First-principles data

crystal & space group & functional & result \\
\hline
Fr$_{4}$Sb$_{2}$Se$_{5}$ & Cm, monoclinic & r2SCAN+rVV10 & number of electrons in occupied 5s states per Sb atom 1.7; centre of gravity of the occupied Sb 5s states with respect to the top of the valence band -8.51 eV; number of electrons in occupied 5p states per Sb atom 2.7; number of electrons in occupied 4p states per Se atom 4.9; centre of gravity of the occupied Se 4p states with respect to the top of the valence band -1.26 eV \\
V$_{6}$PdAs & Pm-3, cubic & r2SCAN meta-GGA & number of electrons in occupied 4p states per As atom 3.8; E$_{F}$-referenced center of mass of the occupied As 4p partial DOS -4.99 eV \\
LiBiPt$_{2}$O$_{4}$ & P4/nmm, tetragonal & r2SCAN meta-GGA & number of electrons in occupied 6s states per Bi atom 1.8; centre of gravity of the occupied Bi 6s states with respect to the top of the valence band -10.19 eV; number of electrons in occupied 6p states per Bi atom 1.7; centre of gravity of the occupied Bi 6p states with respect to the top of the valence band -4.83 eV; number of electrons in occupied 5d states per Pt atom 8.3; centre of gravity of the occupied Pt 5d states with respect to the top of the valence band -3.15 eV \\
Y3InS & Pnma & r2SCAN+rVV10 & number of electrons in occupied 3p states per S atom 4.5; E$_{F}$-referenced center of mass of the occupied S 3p partial DOS -5.24 eV \\
AuTaS$_{2}$ & P-6m2, hexagonal & r2SCAN meta-GGA & number of electrons in occupied 5d states per Au atom 9.6; E$_{F}$-referenced center of mass of the occupied Au 5d partial DOS -4.26 eV; number of electrons in occupied 5d states per Ta atom 4.1; E$_{F}$-referenced center of mass of the occupied Ta 5d partial DOS -3.56 eV; number of electrons in occupied 3p states per S atom 4.5; E$_{F}$-referenced center of mass of the occupied S 3p partial DOS -4.90 eV \\
Cs2TeCl4F2 & I4/mmm & r2SCAN+rVV10 & number of electrons in occupied 5p states per Cs atom 6.0; centre of gravity of the occupied Cs 5p states with respect to the top of the valence band -7.00 eV; number of electrons in occupied 5s states per Te atom 1.9; centre of gravity of the occupied Te 5s states with respect to the top of the valence band -9.63 eV; number of electrons in occupied 5p states per Te atom 1.8; centre of gravity of the occupied Te 5p states with respect to the top of the valence band -5.36 eV \\
C$_{2}$H$_{8}$N$_{4}$O$_{4}$S$_{2}$ & P-1, triclinic & r2SCAN+rVV10 & number of electrons in occupied 2p states per N atom 3.8; centre of gravity of the occupied N 2p states with respect to the top of the valence band -6.10 eV; number of electrons in occupied 3p states per S atom 2.8; centre of gravity of the occupied S 3p states with respect to the top of the valence band -2.63 eV \\
Mg$_{4}$Ru$_{5}$P$_{2}$ & Pbam, orthorhombic & r2SCAN meta-GGA & number of electrons in occupied 4d states per Ru atom 7.7; E$_{F}$-referenced center of mass of the occupied Ru 4d partial DOS -2.17 eV; number of electrons in occupied 3p states per P atom 3.4; E$_{F}$-referenced center of mass of the occupied P 3p partial DOS -5.53 eV \\